Calculated properties

- substrate-free Hf$_{0.5}$Zr$_{0.5}$O$_2$ film 6 cation layers thick, cut parallel to the (001) plane of the monoclinic P21/c crystal, Hf and Zr in alternate planes, 2×1 cell, bare, doped with 1 Si for Hf per 53 Å² cell, dopants in the middle layers: r²SCAN+rVV10 (remark: not checked against measurements) average ECN of Si 4.0, average Si bond length 1.666 Å, average Bader charge on the silicon atoms 3.20 e, average bond vector change in regions remote from the dopants 0.15 Å